HSE predicts that a neutral missing W atom (6-fold site) in monoclinic W2AgYO8 (#12) (supercell size: 24 atoms) has a mean outward shift of the defect site's first shell of neighbours of -0.016 Å and a largest shift of a host atom of 1.221 Å.

r²SCAN predicts that a neutral Fe-on-Ni antisite (site 4 of 4) in monoclinic Ni7Co5Fe4 (#10) (supercell size: 32 atoms) has a mean outward shift of the defect site's first shell of neighbours of 0.025 Å and a largest shift of a host atom of 0.085 Å.